Computed values

Task: estimate the HISS result for RuPd4IrSi3 [#38].
Answer: calculated VBM–CBM gap 0.00 eV

Q: What does TM give for Ti4WC4N [R-3m] (remark: doubtful: it includes the strain energy of another functional's geometry)?
A: The E_form is -0.98 eV per atom.

Task: estimate the r²SCAN result for ordered Mg0.5Zn0.5ZrPt2 [#160] (R3m-ordered, unlike-pair fraction 50%).
Answer: ρ 12.69 g cm⁻³ and mean nearest-neighbor separation 2.745 Å

Task: estimate the r²SCAN result for ordered CuGaS1.5Te0.5 [#5] (remark: without LO-TO splitting).
Answer: top zone-centre optical mode 337 cm⁻¹

Task: estimate the PET-OMAD-S (machine-learned potential) result for ordered Ga2S0.5Se2.5 [#12].
Answer: lowest q = 0 optical phonon frequency ν_opt (minus sign if imaginary) -78.84 cm⁻¹

Task: estimate the DSH result for Li8TeSe3O16 [#3].
Answer: calculated minimum vertical band gap 6.192 eV and optical transition energy (median) 13.81 eV

Q: What does BEEF-vdW give for MgLa2 [#139] (at a pressure of 1.5 GPa)?
A: The density of states within about 0.2 eV of the Fermi energy is 1.299 states/eV per atom and the average Fermi velocity is 3.117 10⁵ m/s.

Q: What does GGA-PBEsol give for RbSc2TlSe4 [#187]?
A: The E_form is -1.42 eV per atom.

Task: estimate the GGA-PBEsol result for CoCu7 [P-6m2] (on the lattice of Cu7Ag).
Answer: magnetic moment per atom 0.14 μ_B/atom

Task: estimate the GGA-PBEsol result for AgAuZnSiTe4 [#82].
Answer: Hill shear modulus 17.22 GPa, E_Hill 46.65 GPa, elastic stiffness constant C11 66.83 GPa, elastic stiffness constant C12 44.02 GPa, elastic stiffness constant C13 47.37 GPa and elastic stiffness constant C33 69.98 GPa

Q: What does HSE give for HfPd [#129] (-1.5% biaxial strain parallel to (110))?
A: The mean atomic volume is 18.0 Å^3/atom.

Task: estimate the AK13 result for ScGaInYN4 [#6].
Answer: calculated minimum vertical band gap 2.754 eV

Task: estimate the HSE result for Au2InBi [#123] (-2.25% uniaxial deformation along [100]) (remark: doubtful: the k-mesh, or the interpolation on it, may be too coarse).
Answer: density of states within about 0.2 eV of the Fermi energy 0.416 states/eV per atom, average Fermi velocity 9.702 10⁵ m/s, energy difference ΔE with respect to the unstrained lattice -2.341 meV atom⁻¹ and longitudinal stress in uniaxial tension (+) or compression (−) 0.998 GPa

Q: What does LDA give for MnAu4Mg3 [#139] (remark: doubtful: it includes the strain energy of another functional's geometry)?
A: The E_form is -0.42 eV per atom.

Q: What does LDA give for CaClI [#12] (remark: doubtful)?
A: The harmonic mean of the directional hole effective masses is 0.992 m_e.

Q: What does GGA-PBEsol give for MoMn2Al5 [#139] (-3% uniaxial deformation along [100])?
A: The density of states within about 0.2 eV of the Fermi energy is 0.569 states/eV per atom, the spin polarization around the Fermi energy is -3.35 %, the maximum local spin moment is 2.073 μ_B, the energy difference ΔE with respect to the unstrained lattice is 4.359 meV atom⁻¹ and the longitudinal stress in uniaxial tension (+) or compression (−) is -3.419 GPa.

Task: estimate the HSE result for LaPtSbO6 [P312].
Answer: calculated minimum vertical band gap 4.324 eV

Q: What does r²SCAN give for Cr3WTi2C6 [#12] (-3% uniaxial deformation along [010])?
A: The magnetic moment per atom is 0.51 μ_B/atom.

Task: estimate the GFN1-xTB (tight binding) result for NbW2MoS8 [#25] (+3.6% [001]/[100] shear strain).
Answer: density of states within about 0.4 eV of the Fermi energy 0.390 states/eV per atom, energy difference ΔE with respect to the unstrained lattice 4.404 meV atom⁻¹ and tangential stress 2.312 GPa

Q: What does r²SCAN give for Co6NiTa2V2 [#156] (-3% biaxial strain parallel to (0001))?
A: The cell parameter a is 3.857 Å, the lattice constant c is 10.08 Å, the ρ is 11.20 g cm⁻³, the mean nearest-neighbor separation is 2.347 Å, the shortest bond length from Co to its first coordination sphere is 2.228 Å and the d_max from Co to its first coordination shell is 2.896 Å.

Task: estimate the LDA (VWN) result for CaNiO2 [#123] (remark: doubtful).
Answer: magnetic moment per atom 0.11 μ_B/atom

Task: estimate the PET-OMAD-S (machine-learned potential) result for V9Se8 [#1].
Answer: mean atomic volume 16.2 Å^3/atom

Task: estimate the PET-MAD-S 1.6 (machine-learned potential) result for GeSi5C6 [#115] (using the SnSi5C6 cell parameters).
Answer: Hill shear modulus 162.0 GPa, E_Hill 366.5 GPa, elastic stiffness constant C11 410.9 GPa, elastic stiffness constant C12 -0.70 GPa, elastic stiffness constant C13 87.50 GPa and elastic stiffness constant C33 318.9 GPa

Q: What does MN12-SX give for Be3Hg3SeTe5 [#156] (+2% uniaxial deformation along [0001])?
A: The calculated VBM–CBM gap is 0.22 eV.